| formula | symmetry | theory | remark | hole mass (harmonic mean over directions) [m_e] |
|---|---|---|---|---|
| Pb2Sn3HgSe6 | Cm, monoclinic | hybrid DFT (HSE06) | doubtful | 0.333 |